Simulation summary

1. SrCu2GeSb in P4/nmm, no. 129: DFT-PBEsol net moment 0.00 μB/atom
2. Li2BiInS4 in C2/c, no. 15: DFT-r2SCAN density 4.77 g/cm³, energy above competing phases 47 meV/atom, cohesive energy 3.40 eV/atom
3. AcAlI in P-3m1, no. 164: r2SCAN+rVV10 energy of formation -1.10 eV/atom
4. Ni3ZnAlGe in P-6m2, no. 187, spin-restricted: DFT-r2SCAN volume 13.7 Å³/atom